Q: What does DFT (PBE) give for orthorhombic B2CoNi (No. 31) (-1.5% axial strain in the [100] direction)?
A: The distance from Co to its farthest first-shell neighbor is 2.134 Å and the strain averaged over the two transverse directions is 0.506 %.

Q: What does DFT (PBEsol) give for orthorhombic AgCoCu2 (No. 25) (+1.6% axial strain in the [001] direction)?
A: The distance from Co to its farthest first-shell neighbor is 2.692 Å.

Q: What does DFT (PBEsol) give for triclinic CoCrO4Pt2 (No. 2) (+2.4% biaxial strain parallel to (010))?
A: The distance from Co to its farthest first-shell neighbor is 1.927 Å and the (010) out-of-plane strain is -2.587 %.

Q: What does DFT (PBEsol) give for Co4Pt3Pd (Pmmm) (at 8 GPa)?
A: The distance from Co to its farthest first-shell neighbor is 2.631 Å and the volumetric change is -3.034 %.